Simulation summary

Compound & Case & Functional & Remark & Result \\
\hline
hydroxylated (001) surface of monoclinic HfO$_{2}$ with 7.6 bridging OH groups per nm² & C atom (bonded to 3 F and C; C-F 1.32 to 1.38 Å, C-C 1.56 Å) of intact adsorbed hexafluoroacetylacetone (enol), adsorbate coverage of 0.95 per nm² & HSE06 ΔSCF on r²SCAN+rVV10 geometries & not checked against measurements; at best metastable, as a reacted form is lower & ΔBE(C 1s) vs. Hhfac(g) (C bonded to 3 F and C, heavy neighbors at 1.32, 1.34, 1.35, 1.54 Å) -0.96 eV \\
hydroxylated α-cristobalite SiO$_{2}$(101) (single silanols, 4.9 OH/nm²) & C atom (in C12H15HfO; bonded to 3 H and C; one of 2 alike) of the adsorbed product of the step O-Hf(MeCp)2(OMe)* + H2O + H2O → O-Hf(MeCp)2(OH)* + MeOH + H2O (earlier: Hf(MeCp)2Me(OMe) binds at O-H and loses Me as CH4), adsorbate coverage of 0.61 per nm² & PBEsol ΔSCF on r²SCAN+rVV10 geometries & not checked against measurements; the product may have lower forms & core-level C 1s binding-energy shift (relative to C bonded to 3 H and C in gaseous Hf(MeCp)2Me(OMe)) 0.16 eV \\
amorphous Si3N4 with 4.3 NH2 and 4.3 NH per nm² & C atom (in a molecule with no bond to the surface; bonded to 3 H and C) of intact adsorbed acetic acid, coverage 0.86 per nm² & HSE06 ΔSCF on r²SCAN+rVV10 geometries & not checked against measurements; one small patch, and a learned potential made the glass; the surface is metastable, as it has a lower form & BE(C 1s) − BE(C 1s, C bonded to 3 H and C in AcOH gas) -2.12 eV \\
hydroxylated α-Al$_{2}$O$_{3}$ (0001) facet with bridge-bonded OH at a surface concentration of 15.3/nm² & C atom (bonded to 3 H and N; one of 6 alike) of intact adsorbed Ga(NMe2)3, adsorbate coverage of 0.73 per nm² & r²SCAN ΔSCF on r²SCAN+rVV10 geometries & not checked against measurements & core-level C 1s binding-energy shift (relative to C bonded to 3 H and N in gaseous Ga(NMe2)3) -1.26 eV; initial-state part of the C 1s shift (relative to C bonded to 3 H and N in gaseous Ga(NMe2)3) -0.42 eV; final-state (screening) part of the C 1s shift (relative to C bonded to 3 H and N in gaseous Ga(NMe2)3) -0.84 eV \\